{"compound": "Ni2GaAl2", "space_group": "P3m1, trigonal", "method": "r²SCAN", "incompressibility [GPa]": 146}
{"compound": "PtB (platinum monoboride)", "space_group": "P6_3/mmc, hexagonal", "method": "r²SCAN", "incompressibility [GPa]": 275}